Simulation summary

AlScN$_{2}$ in R$\bar{3}$m, neutral interstitial nitrogen, relative to the pure elements, supercell of 32 atoms
functional: DFT (r2SCAN)
remark: doubtful
formation energy: 3.71 eV

Si3P4 in I-43d, neutral Si vacancy, 28-atom cell, Si-rich
functional: MACE-MPA-0 (machine-learned potential)
formation energy: 0.15 eV

Ti$_{4}$Si$_{3}$Ge in P2/m, neutral titanium-on-silicon antisite defect (site 2 of 3), relative to the pure elements, supercell of 32 atoms
functional: DFT (PBEsol)
formation energy: 0.83 eV

Mo$_{2}$FeAgO$_{8}$ in P2, neutral interstitial copper atom, relative to the pure elements, supercell of 24 atoms
functional: DFT (PBE)
remark: not the ground state
formation energy: 1.13 eV

ZrHfS$_{4}$ in P$\bar{3}$m1, neutral interstitial hafnium, relative to the pure elements, supercell of 24 atoms
functional: MACE-MPA-0+D3(BJ) (machine-learned potential)
formation energy: -2.52 eV

Co$_{4}$GeSi$_{3}$ in R3, neutral cobalt monovacancy (next to 6 Co, 1 Ge and 6 Si), relative to the pure elements, supercell of 32 atoms
functional: MACE-MPA-0 (machine-learned potential)
formation energy: 1.48 eV

scheelite-type HfGeO$_{4}$, neutral oxygen monovacancy, relative to the pure elements, supercell of 24 atoms
functional: DFT (r2SCAN)
remark: doubtful: it includes the strain energy of another functional's geometry
formation energy: 4.49 eV

AlGa$_{2}$As$_{2}$Sb in Imm2, neutral aluminum monovacancy, relative to the pure elements, supercell of 30 atoms
functional: DFT (PBEsol)
formation energy: 2.21 eV

SnGeSeTe in Pm, neutral Se vacancy (next to 3 Ge), 32-atom cell, from the pure elements
functional: DFT (LDA)
remark: doubtful: it includes the strain energy of another functional's geometry
formation energy: 2.13 eV

NbTaO$_{5}$ in P2$_{1}$/m, neutral tantalum monovacancy, relative to the pure elements, supercell of 28 atoms
functional: DFT (PBEsol)
remark: doubtful: it includes the strain energy of another functional's geometry
formation energy: 17.65 eV

fcc Ru, neutral interstitial hydrogen atom, relative to the pure elements, supercell of 27 atoms
functional: SCAN
remark: doubtful: it includes the strain energy of another functional's geometry
formation energy: 0.06 eV

Bi$_{2}$O$_{2}$Se in I4/mmm, neutral bismuth monovacancy, relative to the pure elements, supercell of 25 atoms
functional: PW91
remark: doubtful: it includes the strain energy of another functional's geometry
formation energy: 4.10 eV

GaIn$_{3}$Te$_{2}$Se$_{2}$ in P3m1, neutral interstitial gallium, relative to the pure elements, supercell of 32 atoms
functional: PET-OMat-S+D3(BJ) (machine-learned potential)
formation energy: 0.69 eV

ZrTiSi2 in Pmn21, neutral Zr interstitial, 32-atom cell, from the pure elements
functional: DFT (PBE)
formation energy: 4.62 eV

Ti$_{2}$ZrN$_{3}$ in P$\bar{3}$m1, neutral nitrogen monovacancy (next to 3 Ti and 3 Zr), relative to the pure elements, supercell of 24 atoms
functional: PBE+rVV10L
remark: doubtful: it includes the strain energy of another functional's geometry
formation energy: 3.06 eV

RuAl in P4/mmm, neutral Ru vacancy, under -2.4% of biaxial strain in the (001) plane, 32-atom cell, Al-rich
functional: DFT (PBEsol)
formation energy: 0.36 eV

γ-InSe in R3m, neutral In vacancy (site 2 of 2), 28-atom cell, In-rich
functional: DFT (LDA)
remark: doubtful: it includes the strain energy of another functional's geometry
formation energy: 2.41 eV

HfZrGe2O8 in I-4, neutral O vacancy (site 1 of 2), 24-atom cell, from the pure elements
functional: SevenNet-0 (machine-learned potential)
formation energy: 3.96 eV

Rh$_{3}$Hf in Pm$\bar{3}$m, neutral interstitial hydrogen atom, rhodium-rich, 32 atoms/cell
functional: DFT (PBE)
formation energy: -0.45 eV

HfZr2N3 in P-3m1, neutral N vacancy (next to 3 Hf and 3 Zr), 24-atom cell, from the pure elements
functional: DFT (PBEsol)
formation energy: 3.58 eV

Li2TaNbO6 in R3, neutral Li-on-Ta antisite, 40-atom cell, from the pure elements
functional: RPBE
remark: doubtful: it includes the strain energy of another functional's geometry
formation energy: 11.98 eV

γ-Zn$_{11}$Ir$_{2}$, neutral zinc-on-iridium antisite defect, iridium-rich, 26 atoms/cell
functional: DFT (PBEsol)
remark: doubtful
formation energy: 1.12 eV

PtSSe in P$\bar{3}$m1, neutral interstitial hydrogen atom, relative to the pure elements, supercell of 24 atoms
functional: PBE+D3(BJ)
formation energy: 0.67 eV

Cu2InGaO4 in P-6m2, neutral Cu-on-In antisite, 48-atom cell, from the pure elements
functional: r2SCAN+rVV10
remark: doubtful: it includes the strain energy of another functional's geometry
formation energy: 2.91 eV